RPBE//rev-vdW-DF2 predicts that the reaction 3 Mo(CO)6(g) + 2 SiHCl3(g) → Mo3Si(s) + SiCl4(g) + 18 CO(g) + 2 HCl(g) (remark: this method missed its lab check, putting depositions too far uphill) has an E$_{elec}$(products) − E$_{elec}$(reactants) of 13.93 eV, a free energy change of the reaction at 200 °C, 1 bar of each gas of 2.14 eV, a free energy change of the reaction at 300 °C, 1 bar of each gas of -0.11 eV and a free energy change of the reaction at 400 °C, 1 bar of each gas of -2.32 eV.